Simulation summary

We ran r2SCAN on ordered AlSb$_{0.8}$As$_{0.2}$ (R$\bar{3}$m, rhombohedral) and found that its volume per atom is 22.4 Å³ per atom.
We ran PBEsol on Zn$_{3}$STe$_{2}$ (P1, triclinic) and found that its energy relative to the ordered C222 structure is -6.096 meV/atom.
We ran GW (G0W0 from r2SCAN) on S (P2$_{1}$/c, monoclinic) (P = 3 GPa) and found that its calculated E$_{gap}$ is 3.26 eV. Experiment gives S (native sulfur, Fddd) at ambient pressure a band gap of 2.6 eV (approximate).
When Ag$_{3}$Zn$_{6}$Ga$_{2}$BO$_{12}$ (I222, orthorhombic) (under biaxial strain of +2.25% in the (010) plane, other dimensions fixed) is calculated with HSE06, the calculated minimum vertical band gap is 1.598 eV.
We ran SG4 on Zn$_{4}$SeTe$_{2}$S (Cm, monoclinic) (-0.8% axial strain in the [001] direction) and found that its hole conductivity effective mass (directional harmonic mean) is 0.268 m₀, its energy difference ΔE with respect to the unstrained lattice is 0.346 meV/atom and its σ$_{uniaxial}$ (tensile > 0) is -0.550 GPa.
We ran SG4 on Sn$_{7}$S$_{2}$Se$_{2}$Te$_{3}$ (R$\bar{3}$m, rhombohedral) (ε$_{biax}$ = -1.2% in the (0001) plane) and found that its energy difference ΔE with respect to the unstrained lattice is 1.797 meV/atom and its average in-plane stress (tensile positive) is -0.806 GPa.
We ran rev-vdW-DF2 on Ge$_{2}$Ga$_{2}$Te$_{5}$ (P$\bar{3}$m1, trigonal) and found that its formation enthalpy is -0.14 eV atom⁻¹.
We ran HSE06 on Ti$_{2}$SiGeO$_{8}$ (I$\bar{4}$m2, tetragonal) and found that its calculated minimum vertical band gap is 4.453 eV.
When TiHf$_{2}$TaO$_{8}$ (C222, orthorhombic) is calculated with r2SCAN (remark: not the ground state), the largest single-site spin moment (m$_{max}$) is 0.725 μ_B.
When TaAu (P4/mmm, tetragonal) is calculated with PBEsol, the θ$_{D}$^el is 272.5 K.
When MgZnSiAl$_{2}$ (I4mm, tetragonal) is calculated with HSE06, the near-Fermi-level density of states (DOS, window half-width ≈ 0.2 eV) is 0.268 states/eV per atom.
When Sc$_{2}$In$_{2}$GaN$_{5}$ (R$\bar{3}$m, rhombohedral) is calculated with PBEsol (remark: without LO-TO splitting), the highest optical phonon frequency at Γ is 621 cm⁻¹.
We ran PBEsol on CrTi$_{2}$Te$_{4}$ (C2/m, monoclinic) (120° spiral spin structure) and found that its magnetization M is 0.00 Bohr magnetons per atom.
When Fe$_{8}$Au (Immm, orthorhombic) (ferromagnetic) is calculated with WC, the magnetization M is 2.18 Bohr magnetons per atom.
When AuCu3-type PuAl$_{3}$ is calculated with MACE-MPA-0 (machine-learned potential), the volume per atom is 19.5 Å³ per atom.
We ran rVV10 on C$_{2}$H$_{2}$N$_{2}$S (Pnma, orthorhombic) (remark: without LO-TO splitting) and found that its highest optical phonon frequency at Γ is 3353 cm⁻¹.